Within r2SCAN, Ca<sub>2</sub>Ir<sub>2</sub>In<sub>3</sub> (C2/m, no. 12) is found to have a modulus of rigidity (G) of 34.6 GPa, an elastic modulus (E) of 90.9 GPa, a Poisson's coefficient ν of 0.31, a mass density of 8.62 g/cc, a bulk modulus B of 78.0 GPa and an elastic anisotropy (universal index) of 1.3.
Within r2SCAN, Re<sub>2</sub>Al (I4/mmm, no. 139) is found to have a modulus of rigidity (G) of 154 GPa, an elastic modulus (E) of 390 GPa, a Poisson's coefficient ν of 0.26, a mass density of 15.6 g/cc, a bulk modulus B of 274 GPa and an elastic anisotropy (universal index) of 0.74.
KCo2Se2 (I4/mmm) was studied in r2SCAN, where its modulus of rigidity (G) equals 24.8 GPa, its elastic modulus (E) equals 62.1 GPa, its Poisson's coefficient ν equals 0.25, its mass density equals 5.01 g/cc, its bulk modulus B equals 40.6 GPa and its elastic anisotropy (universal index) equals 0.42.
NbNiAl (Imma, no. 74) was studied in r2SCAN, where its modulus of rigidity (G) equals 121 GPa, its elastic modulus (E) equals 299 GPa, its Poisson's coefficient ν equals 0.24, its mass density equals 7.06 g/cc, its bulk modulus B equals 188 GPa and its elastic anisotropy (universal index) equals 0.08.
BaRuZn2Ga (P4/mmm) was studied in r2SCAN, where its modulus of rigidity (G) equals 32.6 GPa, its elastic modulus (E) equals 85.3 GPa, its Poisson's coefficient ν equals 0.31, its mass density equals 6.34 g/cc, its bulk modulus B equals 73.5 GPa and its elastic anisotropy (universal index) equals 4.3.
Within r²SCAN+rVV10, C<sub>2</sub>H<sub>4</sub>LiO<sub>5</sub>P (P2<sub>1</sub>/c, no. 14) is found to have a modulus of rigidity (G) of 13.4 GPa, an elastic modulus (E) of 35.1 GPa, a Poisson's coefficient ν of 0.31, a mass density of 1.99 g/cc, a bulk modulus B of 27.0 GPa and an elastic anisotropy (universal index) of 1.1.
Within r2SCAN, YNi<sub>4</sub>Sn (F-43m, no. 216) is found to have a modulus of rigidity (G) of 48.9 GPa, an elastic modulus (E) of 132 GPa, a Poisson's coefficient ν of 0.35, a mass density of 8.58 g/cc, a bulk modulus B of 149 GPa and an elastic anisotropy (universal index) of 0.16.
Within r2SCAN, Ti<sub>5</sub>Rh<sub>6</sub>In (P2/m, no. 10) is found to have a modulus of rigidity (G) of 71.3 GPa, an elastic modulus (E) of 191 GPa, a Poisson's coefficient ν of 0.34, a mass density of 8.95 g/cc, a bulk modulus B of 197 GPa and an elastic anisotropy (universal index) of 0.36.
Within r2SCAN, La2PdIn (P4/mmm) is found to have a modulus of rigidity (G) of 16.9 GPa, an elastic modulus (E) of 46.4 GPa, a Poisson's coefficient ν of 0.37, a mass density of 7.47 g/cc, a bulk modulus B of 58.6 GPa and an elastic anisotropy (universal index) of 0.23.
Sc2NiGa2 (Amm2) was studied in r2SCAN, where its modulus of rigidity (G) equals 49.4 GPa, its elastic modulus (E) equals 126 GPa, its Poisson's coefficient ν equals 0.28, its mass density equals 5.61 g/cc, its bulk modulus B equals 90.0 GPa and its elastic anisotropy (universal index) equals 0.60.
Ir<sub>3</sub>In<sub>2</sub>S<sub>2</sub> (R-3m, no. 166) was studied in r2SCAN, where its modulus of rigidity (G) equals 64.5 GPa, its elastic modulus (E) equals 166 GPa, its Poisson's coefficient ν equals 0.29, its mass density equals 11.4 g/cc, its bulk modulus B equals 129 GPa and its elastic anisotropy (universal index) equals 0.26.
CeP5 (P21/m) was studied in r2SCAN, where its modulus of rigidity (G) equals 27.7 GPa, its elastic modulus (E) equals 67.3 GPa, its Poisson's coefficient ν equals 0.22, its mass density equals 3.86 g/cc, its bulk modulus B equals 22.7 GPa and its elastic anisotropy (universal index) equals 5.8.
Within r2SCAN, Ca<sub>2</sub>B<sub>6</sub>O<sub>11</sub> (P2<sub>1</sub>/c, no. 14) is found to have a modulus of rigidity (G) of 63.8 GPa, an elastic modulus (E) of 157 GPa, a Poisson's coefficient ν of 0.23, a mass density of 2.89 g/cc, a bulk modulus B of 90.8 GPa and an elastic anisotropy (universal index) of 1.0.
CrRuIrGa (F-43m, no. 216) was studied in r2SCAN, where its modulus of rigidity (G) equals 146 GPa, its elastic modulus (E) equals 366 GPa, its Poisson's coefficient ν equals 0.26, its mass density equals 12.8 g/cc, its bulk modulus B equals 252 GPa and its elastic anisotropy (universal index) equals 0.16.
Zr4NiRu3 (Pmmm) was studied in r2SCAN, where its modulus of rigidity (G) equals 73.0 GPa, its elastic modulus (E) equals 192 GPa, its Poisson's coefficient ν equals 0.32, its mass density equals 8.80 g/cc, its bulk modulus B equals 176 GPa and its elastic anisotropy (universal index) equals 0.11.
Within r2SCAN, Sr<sub>3</sub>Pd<sub>4</sub>Ga<sub>2</sub> (C2/m, no. 12) is found to have a modulus of rigidity (G) of 23.1 GPa, an elastic modulus (E) of 61.7 GPa, a Poisson's coefficient ν of 0.33, a mass density of 6.57 g/cc, a bulk modulus B of 61.0 GPa and an elastic anisotropy (universal index) of 0.56.